Calculations on HfZrS4 [P-3m1] with LDA yield a calculated electronic band gap of 0.61 eV.
With PBEsol, we obtain for In2N4ScY [R-3m] (-4.5% uniaxial strain along [11-20]) a mean atomic volume of 12.3 Å^3/atom.
Calculations on ordered Ge0.2Si0.8 [R3m] (+1.12% shear strain between [11-20] and [1-100]) with PBE yield a calculated minimum vertical band gap of 1.257 eV.
Calculations on GaInO3 [R3c] (+0.8% biaxial strain in the (0001) plane) with PBEsol yield a calculated minimum vertical band gap of 1.695 eV. When unstrained GaInO3 (β-Ga2O3 type, C2/m) is measured, the band gap is 3.3 eV (approximate).
Calculations on Ge3PdPt5 [Amm2] (+5.4% shear strain between [100] and [001]) with rVV10 yield a density of states within about 0.2 eV of the Fermi energy of 0.217 states/eV per atom.
Calculations on FeO3V [R3c] (+3% biaxial strain in the (0001) plane, other dimensions held) with r2SCAN yield a magnetic moment per atom of 1.21 μB/atom. Experiment gives unstrained FeO3V (phase not stated) a saturation moment per atom of 0.03 μB (4.2 K, at 11 kG, weak net moment, vibrating coil magnetometer).
Calculations on AsClGa2 [Pmn21] (-1% biaxial strain in the (001) plane) with PET-MAD-S 1.6 (machine-learned potential) (remark: without LO-TO splitting) yield a highest optical phonon frequency at Γ of 299 cm⁻¹.
With PBE, we obtain for LaMgO4Sc [I4mm] a CBM effective mass of 0.68 m₀.
With LDA, we obtain for W3VSi8 [P2/m] (remark: doubtful: it includes the strain energy of another functional's geometry) a formation enthalpy of -0.48 eV/atom.
With PBE, we obtain for Ba2O6TiZr [P4mm] (started as P4mm) (remark: doubtful: it includes the strain energy of another functional's geometry) a formation enthalpy of -3.17 eV/atom.
Calculations on HgSe2Te2Zn3 [Pmm2] (+0.5% biaxial strain in the (001) plane) with HSE06@PBE yield a calculated electronic band gap of 1.10 eV.
Calculations on CaMgO8Pt6 [Pm-3] with PBE yield a lattice constant a of 5.820 angstrom, a density of 11.48 g/cc, a mean distance to the closest neighbouring atom of 2.119 angstrom, a min. Ca–1NN distance of 2.645 angstrom and a d_max from Ca to its first coordination shell of 2.645 angstrom.
Calculations on a sheet of BiS3Sb (-0.75% uniaxial strain in its plane, at right angles to a shortest lattice vector) with PBEsol yield a mean distance to the closest neighbouring atom of 2.719 angstrom, a distance between the outermost atomic planes of 6.554 angstrom, a min. Bi–1NN distance of 2.706 angstrom, a d_max from Bi to its first coordination shell of 2.945 angstrom and an in-plane transverse strain of 0.216 %.
Calculations on In2N7Sc5 [C2/m] with PBEsol yield a mean distance between the indium site and the 6 closest atoms of 2.313 angstrom.
Calculations on a sheet of AgBiClP (-1% biaxial strain in its plane) with LDA (remark: without LO-TO splitting) yield a highest optical phonon frequency at Γ of 318 cm⁻¹.
With PBE+U, we obtain for CoF6InRb [Imma] a formation enthalpy of -2.75 eV/atom.